DFT results

1. BeHg2Zn (space group P21, #4), -1.5% uniaxial deformation along [001]: DFT-PBEsol longest Be bond length in the first coordination shell 2.569 Å, mean transverse strain ε_trans 0.354 %
2. Be2Zn2STe3 (space group Cm, #8), +2% equibiaxial strain in (001): DFT-PBEsol longest Be bond length in the first coordination shell 2.141 Å, (001) out-of-plane strain -1.567 %